First-principles data

(CH₃)₃CNH₂* → CH₃C(CH₂)(CH₃)NH₂* + H* on Mo(110) already carrying 1.7 × 10¹⁴ C₆H₆/cm², slab area 1.75 × 10⁻¹⁴ cm² per cell by RPBE//rev-vdW-DF2 -> E_TS − E_IS, with the adsorbed reactant as initial state 0.98 eV
CNH₂* → CNH* + H* step on a η2-CuAl(001) slab with Al/Cu termination, Miller indices referred to axes b < c < a by rev-vdW-DF2 (remark: this method missed its lab check) -> E_TS − E_IS, with the adsorbed reactant as initial state 1.25 eV